Computed values

formula, space group, system, method, remark, result
short-circuited Pt(111)/wurtzite AlN(0001)/Pt(111) capacitor, -, "8 cation planes thick, fcc Pt strained to fit the film, abrupt single-domain model, with 1/3 N removed and 1/3 O added for each outermost cation at its top interface, at the bottom electrode", r2SCAN+rVV10, this method missed its lab check; an electrode reconstructed; includes any change in the interface's bonding, change in the electron barrier on polarization switching (pointing away from the electrode minus toward it) -0.03 eV; effective screening length -0.001 Å
amorphous InGaZnO4, -, "reaction Ga-O + NH3 → Ga-NH2 + H-O of one molecule with one Ga-O bond, at one 1.84 Å bond picked as typical, with the attacked Ga bonded to 4 O, and the leaving O to 2 Ga and 1 Zn at angles of 111° and 113° to the bond", r2SCAN+rVV10, a learned potential made the glass, "theoretical gap of the cell at Γ (before the molecule comes) 1.32 eV; theoretical gap of the cell at Γ (with the molecule beside it, before it reacts) 1.23 eV"
NF3/Si(100)-(2×1)-F (one F bonded to each dimer atom), -, "molecular adsorption, coverage 0.85 nm⁻²", r2SCAN+rVV10, "not checked against measurements; at best metastable, as a reacted form is lower in r2SCAN+rVV10", adsorption energy (negative if bound) -0.27 eV
zircon-type hafnium silicate, -, "point defect Cu_Hf, spin state with total moment 1 μB for defect charge -2 and 0 μB for defect charge -3", r²SCAN, such values missed their lab check, emission width at 0 K (electron capture at charge -2) 0.51 eV; emission width at 0 K (hole capture at charge -3) 0.52 eV
2H-WS2, P63/mmc, "vacancy of S, net spin 0 μB at charge 0 and 1 μB at charge -1", HISS, such values missed their lab check, vertical emission energy if radiative (electron capture at charge 0) 0.50 eV; vertical photoionization energy (electron release from charge -1) 0.72 eV; vertical emission energy if radiative (hole capture at charge -1) 0.93 eV; vertical photoionization energy (hole release from charge 0) 1.15 eV
rhenium–iridium neutral-atom pair in isolation, -, "lowest electronic state found, unrestricted calculation", scalar-relativistic MP2, "less sure, as one determinant describes the pair poorly; unlike r2SCAN's", net number of unpaired spins (1.3 Å apart) 4; net number of unpaired spins (2 Å apart) 0.00
hexagonal La2O3, P-3m1, "Si on La's site next to a vacancy of La, charge -1, spin 1/2, about C1 symmetry", DD-PBE0 on HSE06 geometries, this charge is never the stable one, net spin on all the La atoms -0.02 electrons; net spin on all the O atoms 1.02 electrons; net spin on all the Si atoms 0.00 electrons
"Be-Zr codoped zincblende AlN with 8.33% and 8.33% of the cations replaced, respectively", -, "fully relaxed, single Al40Be4Zr4N48 SQS", r2SCAN+rVV10, not checked against measurements, lattice constant a 4.391 Å
a free-standing (100) film of 6 cation layers cut from antipolar orthorhombic (Pbca) Hf0.5Zr0.5O2, -, "indexed on a 10.0 × 5.2 × 5.1 Å cell, Hf and Zr in alternate planes, with 1 NH3 taken up on each face per 27 Å² cell", HSE06 on r2SCAN+rVV10 geometries, not checked against measurements; sensitive to the arrangement of H; the k-mesh can miss a band edge, ionisation energy (mean of both faces) 6.13 eV; electron affinity (mean of both faces) 0.79 eV; theoretical band gap (counting any surface states) 5.35 eV
amorphous In-Ga-Zn oxide (In:Ga:Zn = 4:1:1), -, "O atom (bonded to 2 In, 1 Ga and 1 Zn; 3.72 Å from the defect) at an O vacancy (charge +2; the missing O was bonded to 4 In; nearest metals In at 2.0 Å, In at 2.3 Å, In at 2.5 Å, In at 2.6 Å and In at 3.1 Å)", r²SCAN, "not checked against measurements; a learned potential made the glass; includes a lasting rearrangement of the glass; without the cell's charged background, about 0.2 eV higher per unit of positive charge; with the core hole its sign may differ", initial-state O 1s binding-energy shift (relative to its element's mean in the defect-free film) 0.36 eV; initial-state O 1s binding-energy shift (relative to the same atom without the defect) 0.24 eV
bare GaAs(110), -, "Si atom (in Cl5Si2; bonded to 2 Cl and Si, and to As of the surface) of reacted Si2Cl6 (split into Cl5Si2 (on As) and Cl (on Ga)), coverage 0.74 per nm²", PBEsol ΔSCF on r2SCAN+rVV10 geometries, "its lab check passed, but had no case like this; other products may be lower", "core-level Si 2p3/2 binding energy (from the vacuum level of the adsorbate-free surface, calibrated to one measured line) 106.85 eV"
monoclinic hafnia, -, "Sn_Hf–Sn_Hf, charge -1, spin 1/2, about C1 symmetry, nucleus: Sn with 6 O at 2.03 to 2.21 Å, part of the defect, 4.0 Å from the atom with the most spin", DD-PBE0 on HSE06 geometries, this charge is never the stable one; the isotropic part lacks core polarization, isotropic ¹¹⁹Sn hyperfine coupling a -673 MHz; axial ¹¹⁹Sn hyperfine coupling b (A∥ = a + 2b) -7.08 MHz
SiO2/Si(001) interface, -, Si atom (bonded to 1 H at 1.60 Å and 3 Si at 2.32 to 2.35 Å; bonded to the added H; 6.2 Å into the Si from the interface) at interstitial H (charge +1; 7.0 Å into the Si from the interface) in a stack, HSE06 ΔSCF, atoms' shifts narrowly missed their lab check; one small model of the interface; the frozen core made Si's shifts 12% too large in test molecules, core-level Si 2p binding-energy shift (relative to the mean line inside the Si without the defect) 1.13 eV
gas-phase dipolar dissociation e⁻ + TiCl4(py) → TiCl3(py)⁺ + Cl⁻ + e⁻, -, py: pyridine, ωB97M-V//ωB97X-D3(BJ), not checked against measurements, thermochemical threshold energy at 0 K 6.36 eV
α-cristobalite SiO2(101) slab with 4.9 single Si–OH groups per square nanometer of surface, -, "reaction Zn-O-H* + InMe3 → Zn-O-InMe2* + CH4 (next cycle's ligand exchange; following O-H* + ZnMe2 → O-ZnMe* + CH4 and then O-ZnMe* + H2O → O-Zn(OH)* + CH4; the grafted Zn is bonded to one O and one OH of the surface), 1.63 nm² supercell", transition-state theory on r2SCAN+rVV10, this method missed its lab check on barriers; a lower path may exist, "log10 of the rate constant of crossing the barrier in s⁻¹ (from the adsorbed state, 400 °C) 6.8"
parallel bilayer of GaSe-type AlS in AbbA AbbA stacking, -, "stacking listed bottom to top, anions in uppercase", LDA, not checked against measurements, energy relative to AbbA BccB stacking 45.23 meV per unit cell; interlayer spacing between the facing atomic planes 3.712 Å
amorphous GeSe2, -, "one CO2 molecule, at one cell's bottleneck, centred 2.13 Å from the nearest atom of the undisturbed glass, closest contact O to Se 2.97 Å, at the transition state", r2SCAN+rVV10, a learned potential made the glass, harmonic wavenumber of the guest with the glass held still (highest mode) 2390 cm-1; harmonic wavenumber of the guest with the glass held still (2nd highest mode) 1340 cm-1; harmonic wavenumber of the guest with the glass held still (3rd highest mode) 610 cm-1; harmonic wavenumber of the guest with the glass held still (4th highest mode) 580 cm-1; harmonic wavenumber of the guest with the glass held still (5th highest mode) 190 cm-1; harmonic wavenumber of the guest with the glass held still (6th highest mode) 130 cm-1
trigonal ditantalum nitride (Ta2N), P-31m, point defect Ca_Ta, optB86b-vdW on r2SCAN geometries, not checked against measurements, solution energy (against bulk Ca and bulk Ta) 1.31 eV
regular Si-N bond adjacent to the Si4O5N2/Si(001) interface, -, "0.9 Å into the Si from interface 1, total charge 0, reaction: Si-N + H2O → Si-OH + H-N", HSE06, one path at one site in one model; the bonds that change differ from those named; not checked against measurements, forward barrier 3.86 eV; reverse barrier 2.37 eV; reaction energy (final less initial state) 1.49 eV
SiH(NMe2)3 adsorbed on bare wurtzite ZnO(10-10), -, "molecular adsorption, coverage 0.75 nm⁻²", r2SCAN+rVV10, "not checked against measurements; partly dissociated, with a bond stretched by over 18%; at best metastable, as a reacted form is lower in r2SCAN+rVV10", adsorption energy (negative if bound) -2.46 eV
all-amorphous Al2O3-on-InGaZnO4 stack, -, "added Cl atom (bonded to 1 Ga at 2.48 Å, 1 In at 2.60 Å and 1 Zn at 2.62 Å; 1.8 Å into the amorphous InGaZnO4 from the interface) at an O vacancy with added 2 Cl (charge 0; 0.9 Å into the amorphous InGaZnO4 from the interface) in a stack", HSE06, one small model of the interface; includes a wider rearrangement of the stack, intrinsic-atomic-orbital (IAO) charge of Cl (ground state) -0.21 e
reaction of H3PO4 with Si(OH)2F–OSi(OH)3 (model compound for SiO2) that cleaves the Si–O linkage in aqueous solution, -, "1 extra explicit H2O, etchant concentration 1 mol/L, stepwise via adduct", ωB97M-V/C-PCM//B3LYP-D4, this method missed its lab check; the change with temperature is unreliable, "log10 of the Eyring rate per bond in s⁻¹ (80 °C, 1 mol/L of etchant) 3.4; log10 of the Eyring rate per bond in s⁻¹ (160 °C, 1 mol/L of etchant) 3.2"
a-InGaO (In:Ga = 1:2), -, "O atom (bonded to 2 In and 1 Ga; 3.81 Å from the defect) at interstitial H (charge -1; as a hydroxyl; nearest metals Ga at 2.5 Å, In at 2.7 Å, Ga at 2.8 Å, Ga at 3.0 Å and In at 3.1 Å)", r²SCAN, "not checked against measurements; a learned potential made the glass; metals trap two of the electrons, and in HSE06 such forms are almost never as stable as charge +1; without the cell's charged background, about 0.2 eV higher per unit of positive charge; with the core hole its sign may differ", initial-state O 1s binding-energy shift (relative to its element's mean in the defect-free film) -0.64 eV; initial-state O 1s binding-energy shift (relative to the same atom without the defect) -0.03 eV
zinc-blende boron phosphide, F-43m, "point defect Ta_i, charge state +1, free-carrier scattering neglected, defect concentration 1 × 10²⁰ cm⁻³, T = 300 K, RTA", r2SCAN + T-matrix and Boltzmann transport, this method missed its lab check on dopants that give free carriers, phonon frequency (below which 50% of the heat is carried) 2.9 THz; phonon mean free path (below which 50% of the heat is carried) 66 nm